Computed values

[r2SCAN+SOC] Ca2GeS3 (#71), holes: Seebeck coefficient (1e+18 cm⁻³ doping, 600 K) = 694 μV/K, Seebeck coefficient (1e+19 cm⁻³ doping, 600 K) = 496 μV/K, Seebeck coefficient (1e+20 cm⁻³ doping, 600 K) = 298 μV/K, Seebeck coefficient (1e+21 cm⁻³ doping, 600 K) = 104 μV/K
[r2SCAN+SOC] RbHoSe2 (#166), holes: Seebeck coefficient (1e+18 cm⁻³ doping, 600 K) = 555 μV/K, Seebeck coefficient (1e+19 cm⁻³ doping, 600 K) = 359 μV/K, Seebeck coefficient (1e+20 cm⁻³ doping, 600 K) = 180 μV/K, Seebeck coefficient (1e+21 cm⁻³ doping, 600 K) = 68 μV/K
[HSE06+SOC] SnB2S4 (#66), free carriers (electrons): Seebeck coefficient (1e+18 cm⁻³ doping, 600 K) = -677 μV/K, Seebeck coefficient (1e+19 cm⁻³ doping, 600 K) = -480 μV/K, Seebeck coefficient (1e+20 cm⁻³ doping, 600 K) = -288 μV/K, Seebeck coefficient (1e+21 cm⁻³ doping, 600 K) = -122 μV/K
[r2SCAN+SOC] SrLuCuS3 (#63), holes: Seebeck coefficient (1e+18 cm⁻³ doping, 600 K) = 659 μV/K, Seebeck coefficient (1e+19 cm⁻³ doping, 600 K) = 462 μV/K, Seebeck coefficient (1e+20 cm⁻³ doping, 600 K) = 273 μV/K, Seebeck coefficient (1e+21 cm⁻³ doping, 600 K) = 117 μV/K
[HSE06+SOC] Pb2B2O5 (P1), holes: Seebeck coefficient (1e+18 cm⁻³ doping, 600 K) = 717 μV/K, Seebeck coefficient (1e+19 cm⁻³ doping, 600 K) = 519 μV/K, Seebeck coefficient (1e+20 cm⁻³ doping, 600 K) = 320 μV/K, Seebeck coefficient (1e+21 cm⁻³ doping, 600 K) = 118 μV/K
[r2SCAN+SOC] MgCd2O3 (#36), holes (remark: The undoped crystal's own electrons and holes change the coefficient by 10 μV/K or more up to 10¹⁸ per cm³ at 900 K, and the second set's often at heavier doping and lower temperature too. Those values hang on the gap, and on giving electrons and holes the same relaxation time. r2SCAN usually makes a gap too narrow. HSE06 gives these bands a gap of 2.27 eV): Seebeck coefficient (1e+18 cm⁻³ doping, 600 K) = 797 μV/K, Seebeck coefficient (1e+19 cm⁻³ doping, 600 K) = 599 μV/K, Seebeck coefficient (1e+20 cm⁻³ doping, 600 K) = 403 μV/K, Seebeck coefficient (1e+21 cm⁻³ doping, 600 K) = 219 μV/K
[r2SCAN+SOC] La3BO3N2 (#62), free carriers (electrons): Seebeck coefficient (1e+18 cm⁻³ doping, 600 K) = -534 μV/K, Seebeck coefficient (1e+19 cm⁻³ doping, 600 K) = -337 μV/K, Seebeck coefficient (1e+20 cm⁻³ doping, 600 K) = -155 μV/K, Seebeck coefficient (1e+21 cm⁻³ doping, 600 K) = -34 μV/K
[r2SCAN+SOC] SrZr(AsO4)2 (C2/m), electrons: Seebeck coefficient (1e+18 cm⁻³ doping, 600 K) = -631 μV/K, Seebeck coefficient (1e+19 cm⁻³ doping, 600 K) = -432 μV/K, Seebeck coefficient (1e+20 cm⁻³ doping, 600 K) = -236 μV/K, Seebeck coefficient (1e+21 cm⁻³ doping, 600 K) = -62 μV/K